First-principles data

CN$_{2}$Re$_{5}$W$_{2}$ (#187), rich: C; r2SCAN meta-GGA; surface energy γ of the lowest-energy face in its most stable termination at the carbon-rich limit: 2.20 J m-2; Φ (lowest-energy face, lowest-energy termination, C-rich limit): 5.77 eV
Al$_{2}$CuN$_{4}$P (#82); r2SCAN+rVV10; enthalpy of formation: -0.99 eV atom⁻¹
corundum (alumina); HSE06 hybrid DFT; calculated VBM–CBM gap: 8.16 eV; vs measured: band gap 9.1 eV (corundum, 300 K, normal-incidence specular reflectance)
Cd$_{4}$In$_{2}$Te$_{7}$ (#5); HSEsol; calculated VBM–CBM gap: 1.10 eV